Calculated properties

A neutral O vacancy (next to 4 Cu) in Ag3Cu5O4 [Cm] (24-atom cell, from the pure elements) was studied in MACE-MPA-0 (machine-learned potential), where its ΔE_f equals 2.80 eV. The (100) surface of rutile GeO2 [P42/mnm] (8.9 Å film) was studied in DFT (PBEsol), where its valence band maximum below the vacuum level equals 8.44 eV. Within r2SCAN meta-GGA, neutral Asᵢ in CuYAs₂ [P4/nmm, #129] (32-atom simulation cell) is found to have a largest displacement magnitude among host-lattice atoms of 1.174 Å. Within PBE0@PBE, a (101̄0)-oriented 4H-silicon carbide surface (hydrogen-terminated film, 8.0 Å thick) is found to have a valence band maximum below the vacuum level of 6.01 eV. CuNi₂Co₂ [R3̄m, #166] was studied in DFT-LDA (remark: doubtful: it includes the strain energy of another functional's geometry), where its ΔE_f equals 0.07 eV per atom. The (001) surface of HfTiO4 [C2/m] (6.5 Å film) was studied in r2SCAN meta-GGA, where its valence band maximum below the vacuum level equals 6.98 eV. Within r2SCAN+rVV10, rock-salt germanium carbide (remark: doubtful) is found to have a DOS within ~0.4 eV of E_F of 0.308 states/eV per atom. Within DFT (PBE), a two-dimensional crystal of Sb₂Se₃ (antimony selenide) is found to have a valence band maximum below the vacuum level of 5.21 eV.